Computed values

At the HSE level, NiZrGe half-Heusler shows a calculated Eg (direct) of 1.42 eV and a calculated energy gap including spin-orbit interaction of 0.82 eV.